Calculated properties

compound & space group & system & theory & remark & result \\
\hline
amorphous In-Ga-Zn oxide (In:Ga:Zn = 4:1:1) & - & In atom (bonded to 5 O; 3.79 Å from the defect) at interstitial H (charge +1; as a hydroxyl; nearest metals In at 2.6 Å, In at 2.6 Å, In at 2.7 Å, In at 3.2 Å and In at 3.5 Å) & LAK on r2SCAN geometries & such values missed their lab check, which had only other elements; a learned potential made the glass; the structure isn't a minimum in HSE06 & quadrupole coupling C_Q of ¹¹⁵In -342 MHz \\
boron arsenide (BAs) & F$\bar{4}$3m, No. 216 & γ-line for a rigid shift of 1/6[11$\bar{2}$] on the (111) plane, glide set, on the plane adjacent to a pre-existing intrinsic stacking fault, as in twinning & DFT (r2SCAN) & not checked against measurements & unstable stacking fault energy (relaxed only along the normal, relative to the perfect crystal) 2517 mJ/m²; fraction of the slip at the energy's maximum (relaxed only along the normal) 0.5; greatest restoring stress (relaxed only along the normal) 42.77 GPa; fault energy after the whole slip (relaxed only along the normal, relative to the perfect crystal) 37.2 mJ/m² \\
gas-phase dissociative electron attachment e⁻ + ZnCl2(PMe3) → ZnCl(PMe3)⁻ (as loosely held pieces) + Cl & - & - & ωB97M-V//ωB97X-D3(BJ) & not checked against measurements & thermochemical threshold energy at 0 K 2.98 eV \\
amorphous In-Ga-Zn oxide (In:Ga:Zn = 1:3:2) & - & In atom (with a share of the trapped electrons; neighbours O at 2.12, 2.15 and 2.23 Å; nearest metal Ga at 2.67 Å; 1.44 Å from the defect) at an O vacancy (charge 0; the missing O was bonded to 2 In, 1 Ga and 1 Zn; nearest metals In at 1.4 Å, Ga at 1.6 Å, In at 2.5 Å, Zn at 2.6 Å and Ga at 3.7 Å) & DFT (r2SCAN) & such values missed their lab check, which had only other elements; a learned potential made the glass; the sign means little, as η is near 1 & quadrupole coupling C_Q of ¹¹⁵In 316 MHz; field-gradient asymmetry η 0.96 \\
fluorine substituting for oxygen in amorphous indium zinc oxide with In:Zn = 1:3 & - & O site originally coordinated by four Zn atoms at 1.92, 1.96, 1.99 and 2.02 Å & HISS & a learned potential made the glass; not checked against measurements; one site in one model; includes a lasting rearrangement of the glass & transition level below conduction band (+1/-1) -1.20 eV \\
yttrium–platinum neutral-atom pair in isolation & - & pair energy minus the sum of the isolated-atom energies, lowest state found & scalar-relativistic CCSD(T) & not checked against measurements; lacks spin-orbit coupling, which matters here & interaction energy (1.8 Å apart) -0.218 eV; interaction energy (2 Å apart) -3.961 eV \\
Pt & Fm-3m & cleavage through a sheet of interstitial H in the (111) plane, 3.72 H per nm² or 1 per 4 primitive cells of the plane, neutral cell, cut between atomic planes 2.27 Å apart & DFT (r2SCAN) & a lower, probably false magnetic state was set aside & rigid separation energy (rigidly separated, far apart) 2.807 J/m² \\
thallium–lead neutral-atom pair in isolation & - & Tl → Pb (at rest), vs. E$_{lab}$, classical scattering on the repulsive part of V(r), lowest state found & scalar-relativistic r2SCAN & not checked against measurements & nuclear stopping cross section (at 199 eV) 629 eV Å²; nuclear stopping cross section (at 596 eV) 1270 eV Å²; nuclear stopping cross section (at 1986 eV) 2500 eV Å²; nuclear stopping cross section (at 5959 eV) 4310 eV Å² \\
InGaZnO$_4$ in the amorphous phase & - & O atom (neighbours Ga at 1.85 Å (which has 4 O), Ga at 1.89 Å (4 O), Zn at 1.93 Å (4 O); 3.27 Å from the defect) at an O vacancy (charge +2; the missing O was bonded to 2 In and 1 Zn; nearest metals In at 2.2 Å, Ga at 2.4 Å, Zn at 2.7 Å, Ga at 3.0 Å and In at 3.0 Å), broadening of 1 eV, energy axis shifted so the ZnO peak matches experiment & LAK with a full core hole on r2SCAN geometries & not checked against measurements; a learned potential made the glass & peak cross-section of the O K-edge absorption (the only peak) 1.20 Mb \\
the gas-phase dissociative ionization e⁻ + CdF2 → CdF + F⁺ + 2 e⁻ & - & - & PBE0-D3(BJ)//ωB97X-D3(BJ) & not checked against measurements & thermochemical threshold energy at 0 K 21.72 eV \\
amorphous 2:1:1 indium-gallium-zinc oxide & - & Zn atom (bonded to 4 O; to 3 O without the defect; 3.13 Å from the defect) at an O vacancy holding two H (charge 0; as two H on metals; the missing O was bonded to 3 In and 1 Zn; nearest metals In at 2.0 Å, In at 2.2 Å, In at 2.3 Å, Zn at 3.1 Å and Ga at 3.6 Å) & HSE06 on r2SCAN geometries & such values missed their lab check; a learned potential made the glass; the sign means little, as η is near 1 & quadrupole coupling C_Q of ⁶⁷Zn 20.0 MHz \\
reaction CoCl$_2$* + SiI$_3$* → CoCl* + SiClI$_3$* on the Si-terminated CoSi$_2$(111) surface & - & - & r2SCAN+rVV10//rev-vdW-DF2 & the same calculation in rev-vdW-DF2 missed its lab check; further bonds break past the saddle; the top lies below the separated reactants or products & activation barrier from the separately adsorbed reactants 1.05 eV \\
SiOCH model surface of methylated a-SiO$_2$ (2.8 Si-CH$_3$/nm², 1.4 OH/nm²) & - & bis(ethylcyclopentadienyl)ruthenium adsorbed on a full inhibitor layer of butyltrihydroxysilane (bound by Si(nBu)(OH)3 → SiC4H11O3* + H*; 2.8 per nm²), 10 Pa gas pressure, 1.45 nm² cell & transition-state theory on optB88-vdW//r2SCAN+rVV10 & not checked against measurements; one patch of a glass that a learned potential made; the slab may have a lower form; with estimated vibrations & log10 of the equilibrium fractional coverage by the intact molecule, ignoring reactions (250 °C) -4.7 \\
a free-standing (100) film of 6 cation layers cut from polar orthorhombic (Pca21) ZrO2 & - & polar axis c, 1×2 cell, bare, doped with 1 La for Zr and 1 interstitial H per 51 Å² cell, dopants in the second cation layer & one-shot HSE06 on r2SCAN+rVV10 orbitals and geometries & not checked against measurements; includes a move of the H to the surface & solution energy (taking up hexagonal La2O3 and H2O and giving off monoclinic ZrO2) -0.510 eV per La \\
amorphous In-Ga-O with In:Ga = 2:1 & - & O atom (bonded to 1 In and 2 Ga; 2.56 Å from the defect) at interstitial H (charge -1; as a hydroxyl; nearest metals In at 2.5 Å, Ga at 2.5 Å, In at 2.6 Å, In at 2.6 Å and In at 2.9 Å) & DFT (r2SCAN) & such values missed their lab check; a learned potential made the glass; it may ionize in a larger cell; metals trap two of the electrons, and in HSE06 such forms are almost never as stable as charge +1; includes a lasting rearrangement of the glass & quadrupole coupling C_Q of ¹⁷O 2.57 MHz; field-gradient asymmetry η 0.46 \\
the reaction Ni(PF3)4(g) + 1/2 [Al(N(CH3)2)3]2(g) → NiAl(s) + 4 PF3(g) + 3 CH3NCH2(g) + 3/2 H2(g) & - & - & ωB97M-V with measured sublimation enthalpies and rev-vdW-DF2's formation energy of the solid & this method missed its lab check & reaction enthalpy at 298 K 5.02 eV \\